Simulation summary

V_O in low-density a-InGaZnO4 (4.75 g/cm³), independent structural model 8 with 168 atoms / HISS (remark: a learned potential made the glass; not checked against measurements; the highest saddle's energy is only estimated; corrected for the glass's own relaxation; a lower path may be missing) / effective long-range hopping barrier with the deepest site as energy zero, charge +2 1.70 eV